{"compound": "Hf4N", "space_group": "Pm-3m", "system": "(111) surface, ending in half a plane of N over 4 Hf", "method": "r²SCAN", "E_surf [J m-2]": 2.0}
{"compound": "In2NpF4", "space_group": "P-1, #2", "method": "r²SCAN+rVV10", "nearest-neighbour bond length d(In–F) [Å]": 2.23, "nearest-neighbour bond length d(Np–F) [Å]": 2.24}